Computed values

The etch step *PtF2 + *F → PtF3(g) (the Pt is an adatom, and takes F from the terrace) on Pt(111) with 3.7 F per nm² on its terrace (1.07 nm² cell) was studied in r2SCAN+rVV10 (remark: its electronic state is in doubt), where its interatomic Pt-F distance in the activated complex (bond made by the reaction) equals 2.19 Å and its ν$_{imag}$ of the transition state (lower bound) equals 198 cm-1.